{"compound": "Zr3HfBe8", "space_group": "Fmmm", "method": "optB86b-vdW", "remark": "doubtful: it includes the strain energy of another functional's geometry", "formation energy [eV/atom]": -0.2}
{"compound": "AlSc7N8", "space_group": "R-3m", "method": "SevenNet-0+D3(BJ) (machine-learned potential)", "shear modulus (Hill average) [GPa]": 112.1, "Young's modulus (Hill average) [GPa]": 286.4, "elastic constant C11 [GPa]": 354.3, "elastic constant C12 [GPa]": 144.3, "elastic constant C13 [GPa]": 137.8, "elastic constant C33 [GPa]": 380.2}
{"compound": "Ag2Pt7Ni5Ir2", "space_group": "I-42m", "method": "DFT (PBEsol)", "density [g/cm³]": 17.07, "mean distance to the nearest neighbour [Å]": 2.627, "lattice constant a [Å]": 5.389, "lattice constant c [Å]": 15.13, "mean distance from Ni to its 12 nearest neighbours [Å]": 2.678, "mean distance from Pt to its 12 nearest neighbours [Å]": 2.697}
{"compound": "RuCo5", "space_group": "P-3m1", "method": "MS-B86bl", "density of states within about 0.4 eV of the Fermi level [states/eV per atom]": 0.901, "spin polarisation near the Fermi level [%]": -48.84, "largest spin moment on one atom [μB]": 1.806}